First-principles data

| formula | symmetry | theory | quasiparticle residue at the top of the valence band | quasiparticle weight at the conduction band minimum |
|---|---|---|---|---|
| orthorhombic CuYO3 | Pbcm | GW (G0W0 from r2SCAN) | 0.70 | 0.68 |